DFT results

Co$_{3}$Ga$_{2}$Al (P4/mmm, #123) / DFT (r2SCAN) / resistivity times mean free path along worst axis: 35.7 ×10⁻¹⁶ Ω m²
Sr$_{3}$SnS$_{4}$ (Pmm2, #25) / r²SCAN+rVV10 / mean electron effective mass: 0.31 electron masses
Ru$_{4}$RhAl$_{5}$ (P4/mmm, #123) / DFT (r2SCAN) / wavelength (dip in reflectance): 530 nm / reflectance (dip in reflectance): 31 %
C$_{12}$H$_{19}$NO$_{3}$ (P1, #1) / r²SCAN+rVV10 / electrons per atom (filled shells, N 2p): 3.5 / band centre from the valence band top (filled shells, N 2p): -6.47 eV
L10 CoNi / DFT (r2SCAN) / interband ε2 (3 eV): 16 / interband ε2 (5 eV): 4.0
Cu$_{2}$PtSi (Immm, #71) / DFT (r2SCAN) / width of hyperbolic range: 0.00 eV / mean interband ε2 from 800 to 2500 nm: 19
PdAgSb$_{4}$ (P2$_{1}$/c, #14) / DFT (r2SCAN) / unscreened plasma energy of free electrons: 4.10 eV / least unscreened plasma energy over polarisations: 4.01 eV / lowest plasmon: 15.33 eV / plasmonic quality −ε1/ε2 at 633 nm: 0.20 / sunlight absorbed by an opaque piece: 35 % / daylight through a 10 nm film: 15 %
BaGeSe$_{3}$ (C2/m, #12) / r²SCAN+rVV10 / gap slope with pressure: -150 meV/GPa / calculated gap slope with log volume: 4.30 eV / calculated least direct gap slope with log volume: 4.30 eV / hydrostatic bulk modulus: 28.7 GPa